First-principles data

| crystal | symmetry | method | result |
|---|---|---|---|
| BaH2 | No. 62 | DFT-r2SCAN | m_e*[100] 0.56 m_0; effective mass of electrons along the crystallographic b axis 0.57 m_0; electron effective mass m_e* along the c direction 0.96 m_0 |
| In5Pb3 | No. 123 | DFT-r2SCAN | mean Bader charge on indium atoms 0.00 e; mean Bader charge on lead atoms 0.00 e |
| CsIrO3 | No. 194 | DFT-r2SCAN | E_f -1.2 eV atom⁻¹ |
| Ba2MnSe3 | No. 62 | r2SCAN+rVV10 shifted to the HSE06 gap | refractive index in the long-wavelength limit 2.33; high-frequency dielectric constant 5.44; index of refraction at 589 nm 2.48; Δn(λ → ∞) 0.031; birefringence (λ = 589 nm) 0.043; direct optical absorption onset E_onset at 1 μm⁻¹ 3.02 eV |
| Sc2Ru3Cu | R-3m | DFT-r2SCAN | spectral width of the indefinite-permittivity range 0.00 eV; average interband ε₂ between 800 and 2500 nm 56 |
| K2HfOsO6 | No. 225 | DFT-r2SCAN | E_f -2.2 eV atom⁻¹ |
| CeUVO6 | No. 163 | r2SCAN+U | E_f -3.2 eV atom⁻¹ |
| InGa5Sn4 | No. 123 | DFT-r2SCAN | mean In Bader volume 24.0 Å³; mean Ga Bader volume 20.4 Å³; mean Sn Bader volume 25.2 Å³ |